HSE06 (partly with r2SCAN force constants) + T-matrix and Boltzmann transport run on zinc-blende GeSi, Al incorporated on the Si sublattice, ordered cell, defect charge -1, defect density 1e20 cm⁻³, scattering by free carriers not included (remark: the same calculation in r2SCAN missed its lab check on dopants that give free carriers; the change in the bonds probably reaches beyond the atoms calculated; the real, disordered material conducts heat much less well) finished: lattice thermal conductivity reduction at room temperature = 25 %, added lattice thermal resistivity Δ(1/κL) at room temperature = 2.5 m K/kW